formula; space group; case; theory; remark; transition-state solution energy of Li, highest saddle, vs. elemental bulk Li [eV]
TiB₂; P6/mmm; Li diffusing interstitially; r2SCAN meta-GGA; "not checked against measurements; may not be converged with the cell's size"; 6.75